First-principles data

compound	system	method	density of states within about 0.2 eV of the Fermi energy [states/eV per atom]
fcc Ru(110) surface	thickness t = 6.7 Å	optB86b-vdW	1.174